Simulation summary

1. CaGe3Se4 [No. 146]: B3LYP volume 27.9 Å³ per atom
2. B3ON2F [No. 62]: hybrid DFT (HSE06) theoretical least direct gap 6.35 eV
3. BaGa4Te7 [No. 31]: r2SCAN+rVV10 theoretical Kane energy of the transition across the least direct gap 0.05 eV
4. Ta9Ir8AuGa2Ge7 [No. 156], (0001) surface: DFT (r2SCAN) (remark: may be polar) surface energy 1.98 J/m²
5. SiO2 (silicon(IV) oxide) [No. 9], (010) surface: DFT (r2SCAN) surface energy 1.32 J/m² [measured: SiO2 (amorphous): mean surface energy = 0.27 J/m² (surface enthalpy)]
6. BeZnGe2As4 [No. 121]: DFT (r2SCAN) density 5.12 g/cm³, energy above competing phases 15 meV/atom, cohesive energy 3.29 eV/atom
7. ThB2C [No. 65]: r2SCAN+rVV10 energy of formation -0.53 eV per atom
8. YPaO4 [No. 123], temperature: 300, mass of: Y, mass: 165.0: Boltzmann equation in r2SCAN, with Y's mass set to 165 mean lattice thermal conductivity at 300 K by the Boltzmann equation in r2SCAN, with one element's mass changed 11.51 W/(m K), lattice thermal conductivity in its best direction at 300 K by the Boltzmann equation in r2SCAN, with one element's mass changed 12.28 W/(m K), lattice thermal conductivity in its worst direction at 300 K by the Boltzmann equation in r2SCAN, with one element's mass changed 9.97 W/(m K), ratio of the best direction's lattice thermal conductivity to the worst's at 300 K by the Boltzmann equation in r2SCAN, with one element's mass changed 1.23, mean lattice thermal conductivity with one isotope of each element at 300 K by the Boltzmann equation in r2SCAN, with one element's mass changed 11.51 W/(m K), mean width of the phonons, as a share of their frequency, at 300 K by the Boltzmann equation in r2SCAN, with one element's mass changed 2.47 %
9. Ti3O4F [Immm]: DFT (r2SCAN) (remark: the magnetic order is undecided) net moment 0.11 μB per atom
10. Pd5CuHg3 [No. 107]: DFT (r2SCAN) volume 16.2 Å³ per atom
11. Li2HfMoO6 [No. 146]: r2SCANh volume 10.5 Å³ per atom
12. Mg(OH)Br (magnesium hydroxide bromide) [No. 164], (0001) surface: r2SCAN+rVV10 ionization potential 6.97 eV
13. Nd4Zn12PbSnGe4 [No. 6], (121) surface: DFT (r2SCAN) surface energy 0.86 J/m²
14. MgBe3O4 [No. 31]: DFT (r2SCAN) electronic permittivity by r2SCAN 2.91
15. Ba4BiGaSb2O12 [No. 83]: perturbation theory for the dielectric response (r2SCAN) electronic permittivity behind the polarons 4.88
16. PrB2C2 [P4/mbm]: DFT (r2SCAN) energy of formation -0.49 eV per atom